triclinic SnZn₄Ge₃N₈ (P1) by HSE06 -> density 6.207 g/cm³, mean distance to the nearest neighbour 1.910 Å, lattice constant a 5.250 Å, lattice constant b 5.552 Å, lattice constant c 6.517 Å, mean distance from Ge to its 4 nearest neighbours 1.865 Å
rhombohedral TlPF₆ (R-3m) by HSE06 -> density 4.512 g/cm³, mean distance to the nearest neighbour 1.801 Å, lattice constant a 7.639 Å, lattice constant c 7.632 Å, mean distance from the P site to its 6 nearest neighbours 1.613 Å [measured: TlPF6 (phase not stated): density 4.6 g/cm³ (298 K)]